The (100) surface of HfSiSe (P4/nmm) (5.4 Å film) was studied in DFT-LDA, where its work function φ equals 4.7 eV.

Within DFT (PBEsol), the (001) surface of NiFe (Pmma) (12.9 Å film) is found to have a work function φ of 4.6 eV.